Simulation summary

With r²SCAN+rVV10, we obtain for the reaction O-[C3H9Si]* + Si(NCO)4 → O-Si(NCO)3* + [C3H9Si]NCO at a full inhibitor layer of (dimethylamino)trimethylsilane (bound by SiMe3(NMe2) + H* → SiC3H9* + C2H7N; 2.8 per nm²), less one molecule per cell, on amorphous SiO2 with 4.1 OH/nm² (1.45 nm² surface unit cell) (remark: one patch of a glass that a learned potential made; the slab has a lower form) a net Bader charge of the reacting O atom at the TS of -1.65 e and a net Bader charge of the reacting N atom at the TS of -1.75 e.
Calculations on the reaction HfCp(NMe2)3 → Hf(C5H5)(NMe2)2* + NMe2* (HfCp(NMe2)3 = (cyclopentadienyl)tris(dimethylamido)hafnium) on m-HfO2(-111) with surface hydroxyls present as bridging OH (2.3 nm⁻²) and terminal OH (2.3 nm⁻²) (1.31 nm² surface unit cell) with r²SCAN+rVV10 yield a net Bader charge of the reacting O atom at the TS of -1.32 e and a net Bader charge of the reacting N atom at the TS of -1.22 e.